Al₄N₃As (space group Pmm2)
functional: vdW-DF3-opt2
D(E) averaged from about 0.2 eV below to about 0.2 eV above EF: 0.104 states/eV per atom